Q: What does HSE06 give for Br at the O position in rutile SnO2 [P4_2/mnm]?
A: The distance from the Br atom to its nearest neighbour, Sn (charge +1) is 2.42 Å and the displacement of the Br atom from the lattice site (charge +1) is 0.48 Å.